Simulation summary

| Compound | Space group | Theory | Result |
|---|---|---|---|
| UTeF | P-6m2 | DFT (r2SCAN) | V/N 23.4 Å³/atom |
| intermetallic Au3Zn2Al | Cmmm | DFT (r2SCAN) | DOS(E_F) 0.20 per eV per atom |
| Ag2SbS3 | Immm | DFT (r2SCAN) | reflectivity (450 nm) 45 %; reflectivity (550 nm) 34 %; reflectivity (633 nm) 35 %; reflectivity (650 nm) 35 % |
| TiZrCSe | P-3m1 | DFT (r2SCAN) | d_NN(Ti–C) 2.22 Å; d_NN(Zr–C) 2.31 Å; d_NN(Ti–Se) 2.65 Å |
| Pb4CdTe5 (lead cadmium telluride) | I4/mmm | r²SCAN+rVV10 | electron effective mass in the ab plane 0.33 m0; effective mass of electrons along the crystallographic c axis 0.095 m0 |
| LiTl2YbCl6 (lithium thallium ytterbium chloride) | P21/c | r²SCAN+rVV10 | n(Cl 3p) per atom summed over filled states 5.5; barycentre of the filled part of the Cl 3p band referenced to the valence band edge E_v -1.76 eV |
| ZnMgGeO4 | Imma | r²SCAN + SOC | valence-band spin splitting 0.00 meV; valence-band spin-splitting coefficient α 0.00 eV Å; spin splitting of the conduction band 0.00 meV; coefficient α of the linear-in-k spin splitting in the conduction band 0.00 eV Å |
| SrTeCl6 | R-3 | r²SCAN+rVV10 | splitting of the top two valence bands 0.67 eV |